According to PBE+D3, monoclinic Mg5Zn2O7 (100) (C2/m, No. 12) (film 9.4 angstroms in thickness) (remark: doubtful: it includes the strain energy of another functional's geometry) has a surface formation energy of 1.7 J/m².
At the DFT (PBE) level, a (110) slab of roquesite (copper indium sulfide) (film 9.7 angstroms in thickness) (remark: doubtful: it includes the strain energy of another functional's geometry) shows a surface formation energy of 0.4 J/m².